Simulation summary

According to PBEsol at r²SCAN's lattice, a vacancy–Si defect pair (VAl–SiAl) in AlAs (charge -2, Cs symmetry) has a mean bond length d_Si–As from the defect Si to its 4 nearest As atoms (64-atom host supercell, 1×1×1 k-mesh) of 2.409 Å.
At the r2SCAN level, a Zn–Si defect pair (ZnGa–SiIn) in CuAu-I ordered In0.5Ga0.5As (In and Ga in alternate (001) planes (the real alloy is mostly random), charge 0, C1 symmetry) shows a mean bond length d_Si–As from the defect Si to its 4 nearest As atoms (64-atom host supercell, 1×1×1 k-mesh) of 2.416 Å and a net integrated spin magnetization of 0 μ_B.